Computed values

Compound, Space group, Theory, Result
tetragonal ZrPt2Ni, "I4/mmm, No. 139", HISS, volume per atom 15.1 Å³ per atom
orthorhombic BiPO4, "Cmcm, No. 63", hybrid DFT (HSE06), median optical transition energy 8.947 eV
W2Ru5Co, Amm2, DFT (PBEsol), min. optical phonon freq. at Γ (imag. as negative) 99.26 cm-1
GdYIn2Al4, P4/mmm, DFT (PBEsol), stiffness matrix element C13 34.54 GPa; stiffness matrix element C33 142.9 GPa; stiffness matrix element C44 57.50 GPa; maximum local spin moment 6.973 μB; isotropic Poisson ratio (VRH) 0.193; longitudinal wave speed cL in a polycrystal 4.990 km s⁻¹